Calculated properties

Task: estimate the r2SCAN+U result for Gd2Ni2O5 (P-1) (remark: the magnetic order is undecided).
Answer: magnetisation 0.30 T and lead of parallel spins over the best other order -47 meV per magnetic atom

Task: estimate the r2SCAN+rVV10 result for Sn2IrO6 (P21/c).
Answer: magnetisation 0.00 T and lead of parallel spins over the best other order -21 meV per magnetic atom